## Sc3RuRh2Ga3 (space group P-62m)
DFT (r2SCAN) results
volume: 16 Å³ per atom

## Ti₄Ru₂Ir (space group P1̄)
DFT (PBEsol) results
volume: 14 Å³ per atom